First-principles data

[DFT-PBEsol] ordered Ta0.5Nb0.5C (P4/mmm, no. 123), neutral Nb-on-Ta antisite, 32-atom cell, from the pure elements: E_f = 0.09 eV
[DFT-PBE] Nb4C4N (Cm, no. 8): computed bandgap = 0.00 eV
[HSE06@PBE] LiAlO2 (P41212), (001) surface, 9.4 Å film: ionization potential = 7.67 eV
[DFT-r2SCAN] HfCoNiSi2 (C2/m), (010) surface, 3.7 Å film: average nearest-neighbour interatomic distance = 2.299 angstrom, film thickness t from the outermost nuclear positions = 2.810 angstrom, shortest interatomic distance = 2.185 angstrom